Calculated properties

- BaAg2SnGe [I4mm]: DFT (PBEsol) density 7.53 g/cm³, states at Fermi level 0.35 per eV per atom